Simulation summary

Crystal, Symmetry, Theory, Remark, Result
Ti2CoAl3, P4/mmm, r2SCAN meta-GGA, -, largest local moment 0.71 μ_B; magnetic polarization J 0.00 T; absolute value of the spin polarization at EF 0.0 %; energy by which FM order is favored over the best competing order -6 meV per magnetic atom
Ta2FeH2, #139, r2SCAN meta-GGA, -, largest local moment 2.03 μ_B; magnetic polarization J 0.00 T; absolute value of the spin polarization at EF 0.0 %; energy by which FM order is favored over the best competing order -14 meV per magnetic atom
BeMnF4, #121, r²SCAN+U, -, largest local moment 4.33 μ_B; magnetic polarization J 0.00 T; energy by which FM order is favored over the best competing order -10 meV per magnetic atom
FeIr7, P4/mmm, r2SCAN meta-GGA, -, largest local moment 3.04 μ_B; magnetic polarization J 0.00 T; absolute value of the spin polarization at EF 0.0 %; energy by which FM order is favored over the best competing order -111 meV per magnetic atom
Tb2FeN3, #71, r2SCAN meta-GGA, 4f moments left out, largest local moment 2.23 μ_B; magnetic polarization J 0.00 T; energy by which FM order is favored over the best competing order -192 meV per magnetic atom
Fe6GaAs, P-6m2, r2SCAN meta-GGA, -, largest local moment 2.72 μ_B; magnetic polarization J 1.84 T; absolute value of the spin polarization at EF 39 %; energy by which FM order is favored over the best competing order 69 meV per magnetic atom
VCrSi4, #22, r2SCAN meta-GGA, -, largest local moment 0.92 μ_B; magnetic polarization J 0.16 T; absolute value of the spin polarization at EF 100 %; energy by which FM order is favored over the best competing order 41 meV per magnetic atom
Ni2PtCuN, #123, r2SCAN meta-GGA, the magnetic order is undecided, largest local moment 0.43 μ_B; magnetic polarization J 0.23 T; absolute value of the spin polarization at EF 41 %; energy by which FM order is favored over the best competing order 4 meV per magnetic atom